formula & case & functional & remark & E − Ewz [meV per formula unit] \\
\hline
(Zn, Mo) co-doped layered hexagonal GaN with 6.25% Zn and 2.08% Mo on the cation sites, layers held flat & fully relaxed, single Ga44Zn3MoN48 SQS & GGA-PBEsol & not checked against measurements & 407.2 \\
B3-type AlN with cation-site occupancies of 8.33% Mg and 8.33% Ti & fully relaxed, single Al40Mg4Ti4N48 SQS & r²SCAN & not checked against measurements & 43.5 \\
In-substituted Al0.83Sc0.17N in the zinc blende structure, with an In cation site fraction of 2.08% & fully relaxed, single Al39Sc8InN48 SQS & r²SCAN & not checked against measurements & 70.3 \\
indium-doped Al0.75Sc0.25N, hexagonal BN-like polymorph with planarity enforced, 12.5% cation-site doping & fully relaxed, single Al30Sc12In6N48 SQS & r²SCAN & not checked against measurements & 166.4 \\
layered hexagonal (held flat) AlN with Ca on 12.5% of the cation sites and Ti on 12.5% of the cation sites & stress-free, one quasi-random Al36Ca6Ti6N48 cell & HSE06 on r²SCAN+rVV10 geometries & not checked against measurements & 167.0 \\
La-substituted Al0.67Sc0.33N in the rocksalt structure (La cation-site fraction 16.7%) & fully relaxed, single Al24Sc16La8N48 SQS & r²SCAN+rVV10 & this method missed its lab check & 198.2 \\
yttrium-doped GaN, hexagonal BN-like polymorph with planarity enforced, 4.17% cation-site doping & fully relaxed, single Ga46Y2N48 SQS & HSE06 on r²SCAN+rVV10 geometries & not checked against measurements & 455.3 \\
sphalerite-type Al0.75Sc0.25N with Ge occupying 18.8% of the cation sublattice and compensating vacancies occupying 6.25% of it & fully relaxed, single Al24Sc12Ge9N48 SQS & HSE06 on r²SCAN+rVV10 geometries & not checked against measurements & 72.6 \\
zinc blende GaN with Mg on 25% of the cation sites and Nb on 12.5% of the cation sites & stress-free, one quasi-random Ga30Mg12Nb6N48 cell & GGA-PBEsol & not checked against measurements & 54.0 \\
Ga-substituted AlN in the rocksalt structure (Ga cation-site fraction 16.7%) & fully relaxed, single Al40Ga8N48 SQS & GGA-PBEsol & the same calculation in r2SCAN+rVV10 missed its lab check & 341.8 \\
rock salt AlN with Y on 4.17% of the cation sites & stress-free, one quasi-random Al46Y2N48 cell & r²SCAN+rVV10 & this method missed its lab check & 331.1 \\
zinc blende AlN with Mg on 16.7% of the cation sites and Ta on 8.33% of the cation sites & stress-free, one quasi-random Al36Mg8Ta4N48 cell & LDA & not checked against measurements & 115.1 \\
layered hexagonal (held flat) AlN with Sb on 16.7% of the cation sites & stress-free, one quasi-random Al40Sb8N48 cell & r²SCAN+rVV10 & not checked against measurements & 276.4 \\
B1-phase AlN with Ca occupying 16.7% and Hf occupying 16.7% of cation sites & fully relaxed, single Al32Ca8Hf8N48 SQS & LDA & the same calculation in r2SCAN+rVV10 missed its lab check & 123.8 \\
layered hexagonal GaN, held flat, with Ge substituted on 6.25% of cation sites and 2.08% of cation sites left vacant for charge compensation & fully relaxed, single Ga44Ge3N48 SQS & GGA-PBEsol & not checked against measurements & 430.0 \\
layered hexagonal Al0.75Sc0.25N, held flat, with Zr substituted on 12.5% of cation sites and 4.17% of cation sites left vacant for charge compensation & fully relaxed, single Al28Sc12Zr6N48 SQS & r²SCAN & not checked against measurements & 77.1 \\
B3-type AlN with cation-site occupancies of 12.5% Be and 12.5% Si & fully relaxed, single Al36Be6Si6N48 SQS & r²SCAN & not checked against measurements & 5.3 \\
rock salt Al0.75Sc0.25N with Zn on 12.5% of the cation sites and compensating vacancies on 4.17% of the N sites & stress-free, one quasi-random Al30Sc12Zn6N46 cell & HSE06 on r²SCAN+rVV10 geometries & the same calculation in r2SCAN+rVV10 missed its lab check & 125.0 \\
sphalerite-type GaN with Zr occupying 6.25% of the cation sublattice and compensating vacancies occupying 2.08% of it & fully relaxed, single Ga44Zr3N48 SQS & HSE06 on r²SCAN+rVV10 geometries & not checked against measurements & 29.8 \\
planar-constrained layered hexagonal phase of AlN with boron occupying entire c-axis columns at a cation fraction of 8.33% & unstrained Al44B4N48 supercell & GGA-PBEsol & not checked against measurements & 285.5 \\
Gd-substituted Al0.75Sc0.25N in the zinc blende structure, with a Gd cation site fraction of 2.08% & fully relaxed, single Al35Sc12GdN48 SQS & r²SCAN+rVV10 & not checked against measurements & 107.8 \\
indium-doped Al0.67Sc0.33N, hexagonal BN-like polymorph with planarity enforced, 2.08% cation-site doping & fully relaxed, single Al31Sc16InN48 SQS & LDA & not checked against measurements & 35.0 \\
B3-type AlN with cation-site occupancies of 8.33% Zn and 4.17% Ta & fully relaxed, single Al42Zn4Ta2N48 SQS & HSE06 on r²SCAN+rVV10 geometries & not checked against measurements & 87.4 \\
zinc blende GaN with Sc on 41.7% of the cation sites & stress-free, one quasi-random Ga28Sc20N48 cell & LDA & not checked against measurements & 50.0 \\